We ran transition-state theory on r2SCAN+rVV10 on a Nb adatom on Pt(100) (remark: this method missed its lab check on barriers; the adatom is metastable, as it's lower once it enters or rearranges the surface) and found that its rate per path of hopping in the easiest direction (25 °C) is 2.4e-20 s⁻¹, its rate per path of hopping in the easiest direction (100 °C) is 7e-14 s⁻¹, its rate per path of hopping in the easiest direction (250 °C) is 1.6e-06 s⁻¹ and its rate per path of hopping in the easiest direction (400 °C) is 0.020 s⁻¹.
When a single W adatom on the Ta_0.75Zn_0.25 top layer of Ta(110) is calculated with transition-state theory on PBEsol with r2SCAN+rVV10's prefactor (remark: not checked against measurements; the added element's arrangement is assumed), the rate per path of hopping in the easiest direction (25 °C) is 4.7e-11 s⁻¹, the rate per path of hopping in the easiest direction (100 °C) is 1.9e-06 s⁻¹, the rate per path of hopping in the easiest direction (250 °C) is 0.32 s⁻¹ and the rate per path of hopping in the easiest direction (400 °C) is 260 s⁻¹.
When a single W adatom on the Cu_0.75Pt_0.25 top layer of Cu(111) is calculated with transition-state theory on RPBE with r2SCAN+rVV10's prefactor (remark: not checked against measurements; the adatom is metastable, as it's lower once it enters or rearranges the surface; the added element's arrangement is assumed), the rate per path of hopping in the easiest direction (25 °C) is 2.3e+07 s⁻¹, the rate per path of hopping in the easiest direction (100 °C) is 2.1e+08 s⁻¹, the rate per path of hopping in the easiest direction (250 °C) is 2.7e+09 s⁻¹ and the rate per path of hopping in the easiest direction (400 °C) is 1.1e+10 s⁻¹.
We ran transition-state theory on r2SCAN+rVV10 with PBEsol's prefactor on an Au adatom on Rh(111) (remark: this method missed its lab check on barriers; the slab's magnetism may be an artefact) and found that its rate per path of hopping in the easiest direction (25 °C) is 7.2e+09 s⁻¹ and its rate per path of hopping in the easiest direction (100 °C) is 2e+10 s⁻¹.
We ran transition-state theory on r2SCAN+rVV10 on a single Cr adatom on Re(0001) (remark: this method missed its lab check on barriers; functionals disagree on its spin) and found that its rate per path of hopping in the easiest direction (25 °C) is 4.7e+10 s⁻¹.
We ran transition-state theory on rev-vdW-DF2 with r2SCAN+rVV10's prefactor on a single Hf adatom on monolayer h-BN (remark: the same calculation in r2SCAN+rVV10 missed its lab check on barriers; only a scale, as the barrier is under 3 kT) and found that its rate per path of hopping in the easiest direction (250 °C) is 2e+11 s⁻¹ and its rate per path of hopping in the easiest direction (400 °C) is 3.5e+11 s⁻¹.
When a single Hf adatom supported on a WS$_2$ monolayer sheet is calculated with transition-state theory on HSE06//r2SCAN+rVV10 with r2SCAN+rVV10's prefactor (remark: the same calculation in r2SCAN+rVV10 missed its lab check on barriers; the adatom is metastable, as it's lower once it enters or rearranges the surface; functionals disagree on its spin), the rate per path of hopping in the easiest direction (25 °C) is 0.31 s⁻¹, the rate per path of hopping in the easiest direction (100 °C) is 120 s⁻¹, the rate per path of hopping in the easiest direction (250 °C) is 110000 s⁻¹ and the rate per path of hopping in the easiest direction (400 °C) is 4.9e+06 s⁻¹.
We ran transition-state theory on PBEsol with r2SCAN+rVV10's prefactor on an Au adatom on Nb(110) (remark: the same calculation in r2SCAN+rVV10 missed its lab check on barriers) and found that its rate per path of hopping in the easiest direction (25 °C) is 770000 s⁻¹, its rate per path of hopping in the easiest direction (100 °C) is 1.2e+07 s⁻¹, its rate per path of hopping in the easiest direction (250 °C) is 2.9e+08 s⁻¹ and its rate per path of hopping in the easiest direction (400 °C) is 1.7e+09 s⁻¹.
When a Fe adatom on W(110) is calculated with transition-state theory on r2SCAN+rVV10 (remark: this method missed its lab check on barriers), the rate per path of hopping in the easiest direction (25 °C) is 4900 s⁻¹, the rate per path of hopping in the easiest direction (100 °C) is 250000 s⁻¹, the rate per path of hopping in the easiest direction (250 °C) is 2.2e+07 s⁻¹ and the rate per path of hopping in the easiest direction (400 °C) is 2.7e+08 s⁻¹.
When a single Y adatom on Ru(0001), with a full layer of H in fcc hollows is calculated with transition-state theory on r2SCAN+rVV10 (remark: this method missed its lab check on barriers; the adatom is metastable, as it's lower once it enters or rearranges the surface), the rate per path of hopping in the easiest direction (25 °C) is 6900 s⁻¹, the rate per path of hopping in the easiest direction (100 °C) is 340000 s⁻¹, the rate per path of hopping in the easiest direction (250 °C) is 2.8e+07 s⁻¹ and the rate per path of hopping in the easiest direction (400 °C) is 3.3e+08 s⁻¹.
We ran transition-state theory on r2SCAN+rVV10 on one Mo adatom on strained Au(111) (ε$_{xx}$ = ε$_{yy}$ = +1.5%) (remark: not checked against measurements; only a scale, as the barrier is under 3 kT) and found that its rate per path of hopping in the easiest direction (25 °C) is 1.8e+11 s⁻¹, its rate per path of hopping in the easiest direction (100 °C) is 2.9e+11 s⁻¹, its rate per path of hopping in the easiest direction (250 °C) is 5e+11 s⁻¹ and its rate per path of hopping in the easiest direction (400 °C) is 6.7e+11 s⁻¹.
We ran transition-state theory on RPBE with rev-vdW-DF2's prefactor on one H atom on the otherwise adsorbate-free, distorted (100) surface of cubic TaN (remark: the same calculation in r2SCAN+rVV10 missed its lab check on barriers; a soft, vacancy-free slab, unlike the real crystal) and found that its rate per path of hopping in the easiest direction (25 °C) is 13 s⁻¹, its rate per path of hopping in the easiest direction (100 °C) is 3300 s⁻¹, its rate per path of hopping in the easiest direction (250 °C) is 1.9e+06 s⁻¹ and its rate per path of hopping in the easiest direction (400 °C) is 6.4e+07 s⁻¹.